1. amorphous InGaZnO4 of low density (5.53 g/cm³), Ga atom (neighbours O at 1.83, 1.84, 1.85 and 1.88 Å; nearest metal Ga at 3.06 Å; 2.33 Å from the defect) at interstitial H (charge +1; as a hydroxyl; nearest metals Ga at 2.3 Å, In at 2.8 Å, In at 2.9 Å, In at 3.2 Å and In at 3.3 Å): HSE06 on r2SCAN geometries (remark: such values missed their lab check; a learned potential made the glass) nuclear quadrupole coupling constant C_Q of ⁷¹Ga 9.2 MHz, EFG tensor asymmetry 0.39